Simulation summary

Within r²SCAN, rock-salt MnN (at 300 K) is found to have a cutoff frequency for 50% of the phonon heat transport of 136 cm^-1 and a cutoff frequency for 90% of the phonon heat transport of 297 cm^-1.
Within r2SCAN+rVV10, InCs$_{3}$O$_{3}$ (P2$_{1}$/c) (at 300 K) is found to have a cutoff frequency for 50% of the phonon heat transport of 25 cm^-1 and a cutoff frequency for 90% of the phonon heat transport of 106 cm^-1.